{"formula": "Cu4CaBaSi4N2", "sg": "Cmmm, No. 65", "xc": "HSE12", "remark": "doubtful: the cell and its end members may not have kept one structure", "ΔE_mix vs. I4/mmm CaCu2Si2N and I4/mmm BaCu2Si2N [meV/atom]": 19.01}